Calculated properties

Q: What does r2SCAN+U give for Sc2V3F15 (Pmm2)?
A: The density is 2.78 g/cm3 and the energy relative to the most stable decomposition products is 20 meV per atom.